First-principles data

We ran HSE06 on a Si dangling bond (backed by two Si and one Ge, a model of the Pb1 centre) with added S near the interface of SiO2 on Si0.75Ge0.25(001) strained to Si (1.0 Å into the Si0.75Ge0.25 from interface 1) (remark: one site in one model; the passivant also bonds to other atoms; its rebonding leaves an atom further out short of a bond; its depth differs with its charge; this method missed its lab check) and found that its isotropic 73Ge hyperfine parameter at the most spin-polarized atom in charge state 0 is -137.3 MHz.
We ran HSE06 on a Ge vacancy near the interface of HfO2 on Ge(001) (7.5 Å into the Ge from interface 1, the upper (001) face of Ge against HfO2, at a site bonded to 4 Ge) (remark: one site in one model; this method missed its lab check) and found that its isotropic 73Ge hyperfine parameter at the most spin-polarized atom in charge state +1 is -139.7 MHz.